We ran r2SCAN+U on NaCuNi2F8 (space group Cmmm) and found that its dNN(Cu–F) is 1.89 Å, its dNN(Ni–F) is 1.97 Å and its dNN(Na–F) is 2.13 Å. We ran r2SCAN on Ta2V3Mn (space group P6_3/mmc) and found that its mean atoms-in-molecules (AIM) basin volume for Ta is 17.2 Å3, its mean atoms-in-molecules (AIM) basin volume for V is 12.2 Å3 and its mean atoms-in-molecules (AIM) basin volume for Mn is 15.8 Å3. When Cu5SnAs (space group P4/mmm) is calculated with r2SCAN, the atomic volume is 14.6 Å³ per atom. When TaW2Si6 (space group C222) is calculated with r2SCAN, the shortest Si–Si distance is 2.53 Å, the dNN(W–Si) is 2.55 Å and the dNN(Ta–Si) is 2.58 Å. When LaMoO4 (space group P4/nbm) is calculated with r2SCAN+U, the crystallographic density Dx is 5.91 g/cm3. When Ge11Si18As3 (space group P1) is calculated with r2SCAN, the 4s orbital population per As atom (occupied states) is 1.6, the normalized first moment of the occupied As 4s projected density of states about EF is -12.11 eV, the 4p orbital population per As atom (occupied states) is 3.4 and the normalized first moment of the occupied As 4p projected density of states about EF is -4.63 eV. When Fe5Sn(PO4)6 (space group R3) is calculated with r2SCAN+U, the density of states effective mass for electrons is 22 m_e, the conduction-band effective DOS at 300 K is 2.6e+21 cm^-3, the energy of the next same-spin conduction band above the lowest conduction band is 0.00 eV, the opposite-spin CB edge relative to the overall CB minimum is 1.03 eV, the density-of-states mass md* for holes is 16 m_e and the effective density of states in the valence band at 300 K is 1.5e+21 cm^-3. When Ag2AsO4 (space group Fddd) is calculated with r2SCAN, the EFG tensor eigenvalue Vzz for O is 11.2 ×10²¹ V/m², the η of the EFG at O is 0.73, the magnitude of the O quadrupole coupling constant is 6.94 MHz and the highest NQR transition frequency for O is 1.92 MHz. When ScAu2Al2 (space group P4/nmm) is calculated with r2SCAN, the EFG tensor eigenvalue Vzz for Sc is 2.03 ×10²¹ V/m², the η of the EFG at Sc is 0.00, the magnitude of the Sc quadrupole coupling constant is 10.8 MHz and the highest NQR transition frequency for Sc is 2.31 MHz. When YSc3 (space group Imm2) is calculated with r2SCAN, the optical reflectivity R at 450 nm is 57 %, the optical reflectivity R at 550 nm is 55 %, the optical reflectivity R at 633 nm is 54 % and the optical reflectivity R at 650 nm is 53 %. We ran r2SCAN+U on Li2MnOF3 (space group P4_1) and found that its magnitude of the O quadrupole coupling constant is 4.53 MHz and its highest NQR transition frequency for O is 1.25 MHz. When Ca(ClO2)2 (space group Ccce) is calculated with r2SCAN + SOC, the magnitude of the valence-band spin splitting is 0.00 meV, the valence-band spin-splitting coefficient α is 0.00 eV Å, the spin splitting ΔCB is 0.00 meV and the conduction-band spin-splitting coefficient α is 0.00 eV Å. When Ba2Ni (space group P6_3mc) is calculated with r2SCAN+rVV10, the CIELAB lightness L* is 75, the a* value is -1, the CIELAB b* is -2 and the CIELAB chroma C* is 3. When tavorite-type LiCr(PO4)F is calculated with r2SCAN+U, the mean atoms-in-molecules (AIM) basin volume for Li is 3.2 Å3, the mean atoms-in-molecules (AIM) basin volume for Cr is 7.5 Å3, the mean atoms-in-molecules (AIM) basin volume for P is 2.7 Å3, the mean atoms-in-molecules (AIM) basin volume for O is 14.7 Å3 and the mean atoms-in-molecules (AIM) basin volume for F is 12.3 Å3. We ran r2SCAN+rVV10 on C16H14Ag2CuN6 (space group C2/c) and found that its opposite-spin valence band edge below the VBM is 0.01 eV and its fully spin-polarised energy range at the bottom of the conduction band is 1.63 eV. When UVC2 (space group Pnma) is calculated with r2SCAN, the CIELAB lightness L* is 74, the a* value is 0.00, the CIELAB b* is 0.00 and the CIELAB chroma C* is 1.